Calculated properties

- Be6Nb2VN9 (P1): r²SCAN formation energy -1.1 eV per atom
- intermetallic Lu2Ni2Pb (P4/mbm), without spin polarization: r²SCAN bulk modulus 94 GPa
- Lu2Te3 (R-3m): a learned potential, which relaxed it where DFT didn't volume, as a learned potential alone relaxes it 32.39 Å³ per atom, formation energy, as a learned potential alone relaxes it -1.502 eV per atom, energy above rivals, as a learned potential alone relaxes it 81 meV per atom
- Sc5ZnSb3 (P63/mcm): GGA-PBEsol formation energy -0.8 eV per atom
- Fe2ZnAl5 (Pnnm), no spin: r²SCAN density 4.27 g/cm³, cohesive energy 3.71 eV/atom, states at Fermi level 0.853 per eV per atom
- Ba2OIBr (Ima2): HSE computed least direct gap 4.46 eV
- intermetallic SrYbGa4 (P6/mmm): r²SCAN largest atomic moment 0.22 μB, magnetisation 0.02 T, size of the spin polarisation at Fermi level 57 %, lead of parallel spins over the best other order 1 meV per magnetic atom
- scandium iridium carbide Sc2IrC2 (I4/mmm): r²SCAN volume 13 Å³ per atom
- cesium calcium magnesium chloride CsCaMgCl5 (C2/c): r²SCAN+rVV10 net magnetic moment 0.0 μB per atom
- BaMg2Si2O7 (C2/c): HSE computed least direct gap 6.50 eV, density 3.67 g/cm³, energy above competing phases 0 meV/atom
- intermetallic ZrCoOsGa (F-43m): r²SCAN density 11.54 g/cm³, cohesive energy 5.68 eV/atom, states at Fermi level 0.08 per eV per atom
- BaPbLaFeO6 (Pc): r²SCAN+U volume 14 Å³ per atom